Calculated properties

layered Li₂MnO₃, -1.6% uniaxial strain along [010]
functional: LDA
maximum first-shell O–neighbour separation r_max: 2.118 Å
average lateral strain: 0.326 %